At the r2SCAN+rVV10 level, a neutral Zn atom on Ga's site in clean GaAs(110) with its in-plane lattice constants changed by +3.0% (surface supercell of 1.44 nm²) shows a Bader charge of Zn in the topmost layer of 0.54 e, a second-layer Zn Bader charge of 0.56 e, a Bader atomic charge of Zn in layer 3 of 0.57 e, a zinc Bader charge, fourth atomic layer of 0.58 e and a Zn Bader charge, sixth atomic layer of 0.58 e.